DFT results

monoclinic HfO2(001) hydroxylated with 7.6 bridging OH/nm², recoil ejection of H from the surface, single recoil event of 6.641 eV, outermost H knocked outward at 0° to the surface normal, 1 H-O bond to the substrate, 1.06 nm² supercell at 0 K by r2SCAN molecular dynamics => increase in potential energy at t = 1.57 fs 1.60 eV, increase in potential energy at t = 3.53 fs 3.77 eV, increase in potential energy at t = 6.69 fs 5.06 eV, increase in potential energy at t = 11.82 fs 5.14 eV, increase in potential energy at t = 17.66 fs 5.21 eV
the second transition state in the aqueous cleavage of the Si-N bond of Si(NH2)(OH)2-NHSiH3 (a cluster model of silicon nitride) by two HF, 3 further explicit waters, etchant at 1 mol/L, its parts already together, associative path; at this point: 2 H transfers by ωB97M-V/SMD//B3LYP-D4 => Wiberg bond order between the central Si and the leaving N 0.61, IAO atomic charge at the Si centre 1.87 e, intrinsic atomic orbital (IAO) charge of the departing nitrogen -1.09 e